Computed values

Task: estimate the vdW-DF-cx result for the (001) surface of VSnS4 [P21/c] (6.2 Å film).
Answer: E$_{vac}$ − E$_{CBM}$ 4.7 eV

Task: estimate the HISS result for a (010) slab of Sc$_2$InN$_3$ [C2/c] (9.6 Å film).
Answer: E$_{vac}$ − E$_{CBM}$ 3.1 eV

Task: estimate the HSE06 result for a nanosheet of Sc$_2$Bi$_2$Sb$_2$Te$_9$.
Answer: E$_{vac}$ − E$_{CBM}$ 4.1 eV

Q: What does r²SCAN+D3(BJ)-ATM give for the (010) surface of MgZnTe2 [Pna21] (4.4 Å film)?
A: The E$_{vac}$ − E$_{CBM}$ is 2.7 eV.